First-principles data

With ωB97M-V//ωB97X-D3(BJ), we obtain for the gas-phase ion-pair formation e⁻ + RhCp(CO) → RhCp⁻ + CO⁺ + e⁻ (remark: not checked against measurements; a ground state's spin is unsure) a thermodynamic energy threshold E_thr at 0 K of 15.40 eV. With ωB97M-V//ωB97X-D3(BJ), we obtain for the electron-induced loss of a singly charged oxygen cation from gas-phase Zr(O)H2 leaving neutral ZrH2 and 2 free electrons (remark: not checked against measurements) a thermodynamic energy threshold E_thr at 0 K of 21.64 eV. With r²SCAN-D4//ωB97X-D3(BJ), we obtain for dissociative electron capture by gaseous ZrF2Cl to give ZrFCl + F⁻ (remark: not checked against measurements) a thermodynamic energy threshold E_thr at 0 K of 3.60 eV. Calculations on the gas-phase dissociative ionization e⁻ + MoCl2(NCMe)2 → MoCl(NCMe)2 + Cl⁺ + 2 e⁻ (NCMe: acetonitrile) with PBE0-D3(BJ)//ωB97X-D3(BJ) (remark: not checked against measurements) yield a thermodynamic energy threshold E_thr at 0 K of 17.52 eV. With PBE0-D3(BJ)//ωB97X-D3(BJ), we obtain for the gas-phase dissociative ionization e⁻ + PdS → Pd + S⁺ + 2 e⁻ (remark: not checked against measurements) a thermodynamic energy threshold E_thr at 0 K of 13.15 eV. Calculations on the gas-phase dissociative ionization e⁻ + GeCl3(OtBu) → GeCl2(OtBu)⁺ + Cl + 2 e⁻ with B2GP-PLYP-D3(BJ)//ωB97X-D3(BJ) (remark: not checked against measurements) yield a thermodynamic energy threshold E_thr at 0 K of 11.48 eV. Calculations on the gas-phase dissociative electron attachment e⁻ + SiCpF → SiCp + F⁻ with CCSD(T)//ωB97X-D3(BJ) (remark: not checked against measurements) yield a thermodynamic energy threshold E_thr at 0 K of 2.97 eV. With ωB97M-V//ωB97X-D3(BJ), we obtain for the gas-phase dissociative electron attachment e⁻ + GaCl2(OiPr) → GaCl2⁻ + OiPr (remark: not checked against measurements) a thermodynamic energy threshold E_thr at 0 K of 0.58 eV. Calculations on gas-phase dissociative attachment (e + Sn(O2CH)2 → O2CH⁻ + Sn(O2CH)) with PBE0-D3(BJ)//ωB97X-D3(BJ) (remark: not checked against measurements) yield a thermodynamic energy threshold E_thr at 0 K of 0.73 eV. With CCSD(T)//ωB97X-D3(BJ), we obtain for the gas-phase dissociative electron attachment e⁻ + PH2(NH2) → PH2⁻ + NH2 (remark: not checked against measurements) a thermodynamic energy threshold E_thr at 0 K of 1.95 eV. Calculations on the gas-phase dissociative ionization e⁻ + RuMe4 → RuMe3⁺ + CH3 + 2 e⁻ with CCSD(T)//ωB97X-D3(BJ) (remark: not checked against measurements) yield a thermodynamic energy threshold E_thr at 0 K of 10.05 eV. With r²SCAN-D4//ωB97X-D3(BJ), we obtain for the gas-phase dissociative ionization e⁻ + Zn(OH)(iPr-amd) → Zn(iPr-amd)⁺ + OH + 2 e⁻ (iPr-amd: N,N'-diisopropylacetamidinato) (remark: not checked against measurements) a thermodynamic energy threshold E_thr at 0 K of 10.60 eV. With ωB97M-V//ωB97X-D3(BJ), we obtain for the gas-phase dissociative ionization e⁻ + SnH2(OMe) → SnH(OMe)⁺ + H + 2 e⁻ (remark: not checked against measurements) a thermodynamic energy threshold E_thr at 0 K of 10.08 eV. Calculations on the gas-phase dissociative ionization e⁻ + BMe2(OiPr) → BMe2 + OiPr⁺ (rearranged) + 2 e⁻ with CCSD(T)//ωB97X-D3(BJ) (remark: not checked against measurements) yield a thermodynamic energy threshold E_thr at 0 K of 11.64 eV. With PBE0-D3(BJ)//ωB97X-D3(BJ), we obtain for the gas-phase electron-impact dissociative ionization e + TaCl(OH) → TaCl⁺ + OH + 2e (remark: not checked against measurements; a ground state's spin is unsure) a thermodynamic energy threshold E_thr at 0 K of 12.98 eV. Calculations on the gas-phase dissociative electron attachment e⁻ + BuPO3H2 → CH3CHCH2CH2P(O)(OH)2⁻ (rearranged) + H (parent molecule: butylphosphonic acid) with CCSD(T)//ωB97X-D3(BJ) (remark: not checked against measurements) yield a thermodynamic energy threshold E_thr at 0 K of 0.78 eV. Calculations on dissociative electron ionisation of isolated GeF3(OH) (products: GeF3, OH⁺, 2 e⁻) with B2GP-PLYP-D3(BJ)//ωB97X-D3(BJ) (remark: not checked against measurements) yield a thermodynamic energy threshold E_thr at 0 K of 17.35 eV. Calculations on the gas-phase electron-impact dissociative ionization e + Ru(CO)2(PH3) → Ru(CO)(PH3)⁺ + CO + 2e with ωB97M-V//ωB97X-D3(BJ) (remark: not checked against measurements; unsure, as CCSD(T) disagrees) yield a thermodynamic energy threshold E_thr at 0 K of 8.14 eV. With ωB97M-V//ωB97X-D3(BJ), we obtain for the gas-phase dissociative ionization e⁻ + ZnH(OEt) → ZnH⁺ + OEt + 2 e⁻ (remark: not checked against measurements; a structure keeps a stray imaginary mode) a thermodynamic energy threshold E_thr at 0 K of 11.47 eV. With CCSD(T)//ωB97X-D3(BJ), we obtain for I⁻ formation from gaseous BFI2 by electron-induced ion-pair dissociation, leaving BFI⁺ (remark: not checked against measurements) a thermodynamic energy threshold E_thr at 0 K of 7.78 eV. Calculations on the RuH2(CO)⁻ + CO⁺ ion-pair channel of gas-phase RuH2(CO)2 under electron impact with CCSD(T)//ωB97X-D3(BJ) (remark: not checked against measurements) yield a thermodynamic energy threshold E_thr at 0 K of 14.57 eV. With B2GP-PLYP-D3(BJ)//ωB97X-D3(BJ), we obtain for the formation of [GeCl3]⁻ together with rearranged [O2CH]⁺ by electron impact on GeCl3(O2CH)(g) (remark: not checked against measurements) a thermodynamic energy threshold E_thr at 0 K of 7.54 eV. Calculations on the gas-phase dissociative ionization e⁻ + Co(NMe2) → Co + NMe2⁺ + 2 e⁻ with CCSD(T)//ωB97X-D3(BJ) (remark: not checked against measurements; a ground state's spin is unsure; the ion is taken intact, though it has a lower isomer) yield a thermodynamic energy threshold E_thr at 0 K of 11.56 eV. Calculations on dissociative electron capture by gaseous SnCl3(NiPr2) to give SnCl2(NiPr2) + Cl⁻ with B2GP-PLYP-D3(BJ)//ωB97X-D3(BJ) (remark: not checked against measurements) yield a thermodynamic energy threshold E_thr at 0 K of -0.25 eV.